DFT results

Task: estimate the r2SCAN result for orthorhombic SnSr₂Zn₅ (Cmcm).
Answer: L* value 82, a* (CIELAB colour) -4, b* 7 and chroma in the CIE L*a*b* colour space 8

Q: What does r2SCAN give for Au2ZrGe (P4/mmm)?
A: The L* value is 81, the a* (CIELAB colour) is -2, the b* is 2 and the chroma in the CIE L*a*b* colour space is 2.

Task: estimate the r2SCAN result for Y2RhAgGa4 (Amm2).
Answer: L* value 76, a* (CIELAB colour) 3, b* 4 and chroma in the CIE L*a*b* colour space 5

Q: What does r2SCAN give for tetragonal FePt₆Zn (P4/mmm)?
A: The L* value is 86, the a* (CIELAB colour) is 0.00, the b* is 2 and the chroma in the CIE L*a*b* colour space is 2.

Q: What does r2SCAN give for orthorhombic AlAu₈Ti₂ (Immm)?
A: The L* value is 77, the a* (CIELAB colour) is 1, the b* is -2 and the chroma in the CIE L*a*b* colour space is 2.

Q: What does r2SCAN give for D022-Al₃Mg?
A: The L* value is 94, the a* (CIELAB colour) is -1, the b* is -1 and the chroma in the CIE L*a*b* colour space is 2.

Task: estimate the r2SCAN result for ScHfRhCu (F-43m).
Answer: L* value 69, a* (CIELAB colour) -3, b* 12 and chroma in the CIE L*a*b* colour space 13

Task: estimate the r2SCAN result for tetragonal AlPt₆Y (P4/mmm).
Answer: L* value 80, a* (CIELAB colour) 1, b* -5 and chroma in the CIE L*a*b* colour space 5